## ordered WS0.5Te1.5 [Pm], Sb dopant on a W site (site 2 of 4), Sb doping level: 25%
optB88-vdW results
DOS within ~0.4 eV of EF: 0.461 states/eV per atom

## Sr3LiAu2Sn3 [R32]
HSE06 results
DOS within ~0.4 eV of EF: 0.248 states/eV per atom

## VPd4Cu3 [Pmma], Nb dopant on a vanadium site, site fraction 1/4
PBEsol results
remark: doubtful
DOS within ~0.4 eV of EF: 0.710 states/eV per atom
spin polarization ratio near the Fermi energy: 4.63 %
total spin magnetic moment of the cell: 0.628 μ_B
largest on-site spin moment: 0.670 μ_B

## Sc3PdNi2 [P4/mmm], Fe substituting for Ni, 1 in 8
PBEsol results
DOS within ~0.4 eV of EF: 0.673 states/eV per atom

## Y8SiBi3Te4 [R-3m]
PBEsol results
DOS within ~0.4 eV of EF: 0.356 states/eV per atom

## Co12Al11CdSi6 [P31m]
HSE06 results
DOS within ~0.4 eV of EF: 0.446 states/eV per atom

## LaCuAuGe2 [I-4m2], neutral Cu vacancy defect, cell size N_atoms = 25
HISS results
DOS within ~0.4 eV of EF: 0.254 states/eV per atom

## FeNi3S4 [P-43m], neutral Fe vacancy defect, cell size N_atoms = 32
PBEsol results
DOS within ~0.4 eV of EF: 0.753 states/eV per atom
spin polarization ratio near the Fermi energy: 7.78 %
total spin magnetic moment of the cell: 0.782 μ_B
largest on-site spin moment: 0.366 μ_B

## Ba2Ag3Sn5 [C222]
PBEsol results
DOS within ~0.4 eV of EF: 0.387 states/eV per atom

## PdCuIn4 [I422]
r2SCAN+SOC results
DOS within ~0.4 eV of EF: 0.368 states/eV per atom

## NbMo3Ir6Co6 [Imm2]
r2SCAN results
DOS within ~0.4 eV of EF: 0.663 states/eV per atom
spin polarization ratio near the Fermi energy: -21.95 %
largest on-site spin moment: 1.493 μ_B
ΔE_mix vs. P-6m2 Mo2Ir3Co3 and P-6m2 Nb2Ir3Co3: -2.227 meV per atom

## B2 cobalt aluminide, Hf dopant on an Al site, site fraction 1/16
PBEsol results
DOS within ~0.4 eV of EF: 0.548 states/eV per atom